First-principles data

rhombohedral strontium silver antimonide (SrAg₄Sb₂) in R3̄m
functional: SevenNet-l3i5 (machine-learned potential)
energy of formation: -0.32 eV per atom